- monoclinic SnPtS4 [C2/m]: rev-vdW-DF2 calculated smallest direct gap 1.538 eV